DFT results

formula  space group  system  method  remark  result
clean InP(110)  -  F atom (bonded to P of the surface) of reacted XeF2 (split into Xe (with no bond to the surface), F (on P) and F (on In)), adsorbed at a surface density of 0.68 × 10¹⁴ per cm²  r2SCAN on r2SCAN+rVV10 geometries  other products may be lower  Bader charge of F (ground state) -0.81 e; Bader charge of F (with the core hole, counting its charge) -0.05 e; adsorbate's gain of Bader electrons with the core hole (which overstates the charge transfer) 0.20
aqueous cleavage of the Ge-O bond of Ge(OH)3-OSiH3 (a cluster model of SiGe's oxide) by HF2⁻ with NH4⁺  -  1 M pre-complexed etchant, +3 explicit H2O, associative route  ωB97M-V/SMD//B3LYP-D4  this method missed its lab check  Gibbs energy of the reactant complex relative to the separated reactants (25 °C) 16.3 kJ/mol; Gibbs energy of the first transition state relative to the separated reactants (Ge-F forms, 25 °C) 28.5 kJ/mol; Gibbs energy of the first intermediate relative to the separated reactants (adduct, 25 °C) 8.3 kJ/mol; Gibbs energy of the second intermediate relative to the separated reactants (adduct, 25 °C) 17.1 kJ/mol; Gibbs energy of the product complex relative to the separated reactants (25 °C) -7.7 kJ/mol
amorphous InZnO_x (In/Zn = 1/2)  -  In atom (bonded to 6 O; 3.72 Å from the defect) at interstitial H (charge +1; as a hydroxyl; nearest metals Zn at 2.3 Å, In at 2.6 Å, In at 2.8 Å, In at 2.9 Å and Zn at 3.2 Å)  DFT (r2SCAN)  not checked against measurements; a learned potential made the glass; without the cell's charged background, about 0.2 eV higher per unit of positive charge; with the core hole its sign may differ  initial-state In 1s binding-energy shift (relative to its element's mean in the defect-free film) -0.06 eV; initial-state In 1s binding-energy shift (relative to the same atom without the defect) -0.01 eV
free pair of neutral cobalt and hafnium atoms  -  lowest electronic state found, head-on collision, vs. center-of-mass energy  scalar-relativistic CCSD(T)  not checked against measurements  distance of closest approach (at 300 eV) 0.838 Å
wurtzite GaN  -  vacancy–germanium defect pair (V_Ga–Ge_Ga), most stable geometry for each charge state  hybrid DFT (HSE06)  not checked against measurements  change in formation energy at a hydrostatic volume change of -1.5% (charge -2, Fermi level at the valence band top) 34 meV; change in formation energy at a hydrostatic volume change of +1.5% (charge -2, Fermi level at the valence band top) -49 meV; change in formation energy at -2% biaxial strain in the (001) plane (charge -2, Fermi level at the valence band top) -82 meV; change in formation energy at +2% biaxial strain in the (001) plane (charge -2, Fermi level at the valence band top) -345 meV; change in formation energy at -1% strain under uniaxial stress along [100] in the most favourable orientation (charge -2, Fermi level at the valence band top) -82 meV; change in formation energy at +1% strain under uniaxial stress along [100] in the most favourable orientation (charge -2, Fermi level at the valence band top) -81 meV
intermediate of the gas-phase ligand exchange Ni(CH2CHCH2)Cp + AlCl3 → NiCpCl + Al(CH2CHCH2)Cl2  -  singlet, both breaking and forming bonds present  r2SCAN-D4//ωB97X-D3(BJ)  not checked against measurements; spin-contaminated  enthalpy at 298 K relative to the separated reactants -78.8 kJ/mol
HCl on NH-terminated θ-TaN(0001), a complete NH layer occupying the next N sites  -  molecular adsorption, coverage 1.12 nm⁻²  r2SCAN+rVV10  an idealized termination; at best metastable, as a reacted form is lower in r2SCAN+rVV10  shortest hydrogen bond (Cl-H···N, from the adsorbate's H to the acceptor) 2.32 Å; largest change in Cl-H bond length on adsorption 0.039 Å
low-density a-InGaZnO4 (ρ = 5.53 g/cm³)  -  O atom (neighbours Ga at 1.77 Å (which has 3 O), In at 2.18 Å (5 O), In at 2.21 Å (5 O); 2.66 Å from the defect) at an O vacancy (charge +2; the missing O was bonded to 1 In, 1 Ga and 2 Zn; nearest metals Ga at 2.4 Å, In at 2.5 Å, Zn at 2.5 Å, Zn at 2.8 Å and Ga at 3.2 Å)  r2SCAN ΔSCF  not checked against measurements; a learned potential made the glass; without the cell's charged background, about 0.2 eV higher per unit of positive charge  core-level O 1s binding-energy shift (relative to its element's mean in the defect-free film) 0.35 eV
Gd/F co-substituted tetragonal Hf0.5Zr0.5O2 of space group P42/nmc, with Gd on 6.25% of cation sites and F on 3.12% of anion sites  -  zero stress, one Hf15Zr15Gd2O62F2 special quasirandom structure (SQS)  DFT-LDA  the same calculation in r2SCAN+rVV10 missed its lab check  energy relative to the polar Pca21 phase 30.7 meV per formula unit
SiFI3(ads) → SiI3(ads) + F(ads) on Si-terminated TaSi2(10-12)  -  -  harmonic transition-state theory on RPBE//rev-vdW-DF2  the path may rise further; only an estimate, as no saddle converged; further bonds break past the saddle  log10 of the backward rate constant in s⁻¹ (300 °C, per site at unit coverages) 2.1; log10 of the reaction probability per collision from the gas (300 °C) -12.2
the gas-phase reaction GaH2(OEt) → GaH + EtOH  -  -  r2SCAN-D4//PBE0-D3(BJ)  not checked against measurements  activation enthalpy at 298 K (one step) 217.4 kJ/mol
Si(100)-(2×1):F with one F per dimer atom  -  etch step (*Si)2(*SiF)SiF + F2(g) → (*Si)(*SiF)SiF2 + *SiF (F2 breaking the Si-Si back bond; biaxially strained by +2%), 1.23 nm² surface cell  r2SCAN+rVV10  -  length of the new Si-F bond in the product (shorter of two) 1.58 Å; length of the new Si-F bond in the product (longer of two) 1.63 Å
amorphous In-Ga-Zn-O (In:Ga:Zn = 1:1:2)  -  O vacancy (charge +1; the missing O was bonded to 2 In and 2 Zn; nearest metals Zn at 1.8 Å, In at 2.2 Å, In at 2.5 Å, Zn at 2.6 Å and Ga at 3.3 Å)  hybrid DFT (HSE06)  not checked against measurements; a learned potential made the glass  energy relative to the mean of the two neighbouring charge states (positive if this form is never stable) 0.53 eV
SrNi5P3  Cmcm  r2SCAN structure, axes a < c < b  r2SCAN + SOC  -  mean Fermi velocity 2.97 ×10⁵ m/s
4H-SiC  P63mc  O on C's site next to a vacancy of Si, 4H polytype, charge -1, spin 1/2, on the hexagonal site of C and the quasi-cubic site of Si, about C1 symmetry, nucleus: C with 3 Si at 1.83 to 1.84 Å, with the most spin  PBEsol on HSE06 geometries  -  isotropic ¹³C hyperfine coupling a 85.2 MHz; axial ¹³C hyperfine coupling b (A∥ = a + 2b) 45.5 MHz; net spin on the atom (in its Voronoi cell) 0.528 electrons
reactant complex of the gas-phase abstraction Ru(Me-amd)2(CO)2 + H → Ru(CH3NC(CH3)NCH2)(Me-amd)(CO)2 + H2  -  doublet; Me-amd: N,N'-dimethylacetamidinate  r2SCAN-D4//ωB97X-D3(BJ)  not checked against measurements  enthalpy at 298 K relative to the separated reactants -3.2 kJ/mol
single Zr atom on freestanding monolayer 1H-MoS2 with an O_S substitutional defect in the upper face  -  at the top of the penetration barrier  r2SCAN+rVV10  -  shortest Zr-Mo distance 2.56 Å; deformation energy of the sheet 8.10 eV
SiCl4 on the (001) face of fluorinated monoclinic ZrO2 with 7.5 bridging F/nm²  -  molecular adsorption, coverage 0.93 nm⁻²  r2SCAN+rVV10  not checked against measurements; at best metastable, as a reacted form is lower in r2SCAN+rVV10  adsorption energy (negative if bound) -0.55 eV
bare WC(0001), ending in W  -  etch step HCl(g) → Cl (on 3 W) + H (on 3 W) (HCl breaking its H-Cl bond), 0.88 nm² surface cell  rev-vdW-DF2//r2SCAN+rVV10  not checked against measurements  reaction energy (from the separated reactants to the product) -3.00 eV
bcc W  -  substitutional magnesium (Mg_W)  DFT (PBEsol)  this method missed its lab check  change in formation energy at a hydrostatic volume change of -1.5% 5 meV; change in formation energy at a hydrostatic volume change of +1.5% -15 meV; change in formation energy at -2% biaxial strain in the (110) plane -17 meV; change in formation energy at +2% biaxial strain in the (110) plane -48 meV; change in formation energy at -1% strain under uniaxial stress along [100] -3 meV; change in formation energy at +1% strain under uniaxial stress along [100] -9 meV
gaseous TeF5  -  name: tellurium pentafluoride  binary-encounter-Bethe (BEB) theory on Hartree-Fock orbitals with an ωB97M-V threshold  not checked against measurements  total electron-impact ionization cross section at 100 eV 7.46 Å²; total electron-impact ionization cross section at 200 eV 7.05 Å²; total electron-impact ionization cross section at 500 eV 4.76 Å²; total electron-impact ionization cross section at 1000 eV 3.05 Å²
free pair of neutral calcium and scandium atoms  -  lowest-energy electronic solution found, vs. two non-interacting atoms  scalar-relativistic CCSD(T)  not checked against measurements  interaction energy (0.7 Å apart) 331.5 eV; interaction energy (0.8 Å apart) 201.9 eV; interaction energy (0.9 Å apart) 128.7 eV; interaction energy (1 Å apart) 87.77 eV; interaction energy (1.1 Å apart) 60.74 eV; interaction energy (1.2 Å apart) 42.20 eV
interstitial O in a stack with an a-HfO2 dielectric, TiN(001) top and bottom electrodes and 5.2 extra O per nm²  -  in the electrode, 2.3 Å from interface 1, 8.6×10¹³ cm⁻²  DFT (r2SCAN)  one site in one model; the defect moves or rebonds away from this site; not checked against measurements  formation energy at the electrode's Fermi level (against O2 molecules) 0.48 eV
reaction MoCp(NO)* → Mo(Cp)* + NO* on Mo(111)  -  -  harmonic transition-state theory on optB88-vdW//rev-vdW-DF2  the same calculation in rev-vdW-DF2 missed its lab check on barriers; only an estimate, as no saddle converged; a reactant or product has no intact minimum  log10 of the backward rate constant in s⁻¹ (300 °C, per site at unit coverages) 3.6